DFT results

| compound | space group | case | observed | method | remark | result |
|---|---|---|---|---|---|---|
| La2AgCu | Pmn21, orthorhombic | - | - | hybrid DFT (HSE06) | doubtful: it includes the strain energy of another functional's geometry | formation energy per atom -0.21 eV per atom |
| KScSe2 (11-20) surface | P-3m1, trigonal | slab thickness = 13.7 Å | - | DFT-PBEsol | - | surface energy σ 0.54 J m-2 |
| tantalum dioxyfluoride (TaO2F) | Ima2, orthorhombic | tantalum-site vanadium, 1/8 substitution | undoped TaO2F (Pm-3m): optical gap = 4.1 eV (powder, diffuse reflectance) | hybrid DFT (HSE06) | - | calculated largest eigenvalue gap in the neighborhood of the Fermi level 3.514 eV; calculated gap between the highest occupied and lowest unoccupied levels 3.514 eV |
| α-lead(IV) oxide | Pbcn, orthorhombic | lead-site lithium, 1/8 substitution | - | r2SCAN+rVV10 | - | substitution energy 3.98 eV |
| Nb3Se2 | - | neutral niobium vacancy (10-fold site) in a sheet, 45-atom simulation cell, Nb-rich chemical potentials | - | hybrid DFT (HSE06) | doubtful: it includes the strain energy of another functional's geometry | E_form 2.23 eV |
| Mg2FeGa3 | P63/mmc, hexagonal | - | - | PBEsol+DMFT | - | largest long-lived d-shell local moment in the paramagnetic state 0.937 μ_B; largest instantaneous d-shell magnetic moment 1.944 μ_B |
| Hf4GaAsN2 | P-6m2, hexagonal | neutral native hafnium interstitial, calculated in a cell of 32 atoms | - | DFT (LDA) | - | electronic density of states near the Fermi level (within about 0.4 eV) 0.367 states/eV per atom |
| PdCuZnAl | P4mm | (110) surface, 6.4 Å film | - | DFT (r2SCAN) | - | work function 4.67 eV |
| A15 Nb3Pt | Pm-3n | Rh substituting for Pt, 1 in 8 | - | r2SCAN+SOC | - | electronic density of states near the Fermi level (within about 0.4 eV) 1.027 states/eV per atom |
| AuAg7 | Fm-3m | Pt substituting for Ag (next to 12 Ag), 1 in 28 | - | HSEsol | - | electronic density of states near the Fermi level (within about 0.4 eV) 0.219 states/eV per atom |
| TiAg4Al | Cmmm, orthorhombic | - | - | PET-MAD-S 1.6 (machine-learned potential) | - | formation energy per atom 0.01 eV per atom |
| CaCr2O6 | C2/m | - | - | hybrid DFT (HSE06) | - | magnetic moment per atom 0.22 μB/atom |